Computed values

| Formula | Case | Theory | Remark | ⁶⁹Ga isotropic hyperfine coupling [MHz] | Ga-69 dipolar hyperfine constant A_dip (A∥ = A_iso + 2A_dip) [MHz] |
|---|---|---|---|---|---|
| wurtzite GaN | P_N–Hᵢ complex, charge 0, spin 1/2, about Cs symmetry, nucleus: Ga with 4 N at 1.91 to 1.96 Å, 4.21 Å from the atom with the most spin, mean of 2 alike | DFT-HSE06 | this charge is never the stable one; the isotropic part lacks core polarization | 34.3 | 2.29 |